HSE gives the (101) tetragonal Ti3FeIr2 surface (P4/mmm) (8.4 Å film) (remark: doubtful) a density of states within about 0.2 eV of the Fermi level of 0.381 states/eV per atom.

HSE predicts that the (010) monoclinic La3NTeSe surface (P21/m) (8.4 Å film) has a density of states within about 0.2 eV of the Fermi level of 0.504 states/eV per atom.

r²SCAN predicts that the (11-20) trigonal TiTaW surface (P3m1) (11.3 Å film) has a density of states within about 0.2 eV of the Fermi level of 1.085 states/eV per atom.

r²SCAN+SOC predicts that the (100) tetragonal ScTi2PtN surface (I4/mcm) (5.7 Å film) has a density of states within about 0.2 eV of the Fermi level of 0.736 states/eV per atom.

r²SCAN gives the (010) surface of Ta3W2Mo2 (P-1) (17.9 Å film) a density of states within about 0.2 eV of the Fermi level of 0.665 states/eV per atom.

HISS gives the (010) orthorhombic YbPtGe surface (Pnma) (8.7 Å film) (remark: doubtful) a density of states within about 0.2 eV of the Fermi level of 0.301 states/eV per atom.

r²SCAN predicts that the (10-10) rhombohedral Ti3N surface (R-3c) (7.3 Å film) has a density of states within about 0.2 eV of the Fermi level of 0.828 states/eV per atom.

r²SCAN gives a (100) slab of CeCu2Si2 (about 8 Å thick) a density of states within about 0.2 eV of the Fermi level of 1.469 states/eV per atom.

HISS predicts that the (110) tetragonal ordered Mg0.5Zn0.5Sc surface (P4/mmm) (4.7 Å film) has a density of states within about 0.2 eV of the Fermi level of 0.519 states/eV per atom.

r²SCAN gives the (010) orthorhombic V5Mn6Ge surface (Cmmm) (12.0 Å film) (remark: doubtful) a density of states within about 0.2 eV of the Fermi level of 0.543 states/eV per atom, a spin polarisation near the Fermi level of -1.58 % and a largest spin moment on one atom of 3.559 μB.

DFT-LDA predicts that the (010) surface of Hf2ZrTiN4 (C2/m) (7.9 Å film) has a density of states within about 0.2 eV of the Fermi level of 0.528 states/eV per atom.

GGA-PBEsol gives the (001) monoclinic Rh3Ni2CuAl6 surface (C2/m) (6.2 Å film) (remark: doubtful) a density of states within about 0.2 eV of the Fermi level of 0.447 states/eV per atom.